Simulation summary

We ran transition-state theory on RPBE//r2SCAN+rVV10 on the ligand transfer F* + Al(CH3)3 → CH3* + AlF(CH3)2, which hands CH3 to a top Si atom (originally bonded to 3 O and 1 F) on (101) surface of α-cristobalite SiO2 with 4.9 F/nm² (1.63 nm² slab cell) (remark: r2SCAN+rVV10 missed its lab check on barriers; a higher saddle may lie on the way) and found that its log10 r (r in s⁻¹ per free site) from the gas phase at 1 Torr, 150 °C is -12.9, its log10 r (r in s⁻¹ per free site) from the gas phase at 1 Torr, 250 °C is -10.5 and its log10 r (r in s⁻¹ per free site) from the gas phase at 1 Torr, 350 °C is -8.8.

When the reaction SiH3Cl(g) → SiH3* + Cl* (dissociative adsorption) at two neighbouring rebonded atoms at a step's foot (bare Si and bare Si) on stepped Si(001)-(2×1) with rebonded SB steps, H-terminated except at the reaction site (in-plane supercell area 4.73 nm²) is calculated with transition-state theory on RPBE//r2SCAN+rVV10 (remark: r2SCAN+rVV10 missed its lab check on barriers), the log10 r (r in s⁻¹ per free site), from the gas phase at 1 Torr and 400 °C is -1.0, the log10 r (r in s⁻¹ per free site), from the gas phase at 1 Torr and 600 °C is -0.3, the log10 r (r in s⁻¹ per free site), from the gas phase at 1 Torr and 800 °C is 0.3 and the log10 r (r in s⁻¹ per free site), from the gas phase at 1 Torr and 1000 °C is 0.7.